Simulation summary

* WMoS4, neutral W-on-Mo antisite in a sheet, 36-atom cell: PBE0 ionisation energy 6.65 eV